a-InGaZnO4 model prepared by cooling at 3 K/ps, In atom (neighbours O at 2.08, 2.11, 2.21, 2.22, 2.26 and 2.58 Å; nearest metal Ga at 3.06 Å; 4.84 Å from the defect) at an O vacancy (charge +1; the missing O was bonded to 1 In, 1 Ga and 1 Zn; nearest metals In at 1.8 Å, Ga at 2.2 Å, Zn at 2.2 Å, Zn at 2.8 Å and Ga at 3.0 Å); HSE06 on r2SCAN geometries (remark: a learned potential made the glass; it may ionize in a larger cell; this form is never the stable one in HSE06); net s spin on the atom (in its PAW sphere) 0.003 electrons; net p spin on the atom (in its PAW sphere) 0.000 electrons; net d spin on the atom (in its PAW sphere) 0.000 electrons